Simulation summary

Co2PtNi (I4/mmm); DFT (r2SCAN); enthalpy of formation -0.11 eV/atom
MgSc4AgZn2 (R-3m); DFT (r2SCAN); enthalpy of formation -0.28 eV/atom
ScAg2O4 (I4_1/a); optB88-vdW (remark: doubtful: it includes the strain energy of another functional's geometry); enthalpy of formation -1.51 eV/atom
ScAuAl (P-62c); DFT (r2SCAN); enthalpy of formation -0.84 eV/atom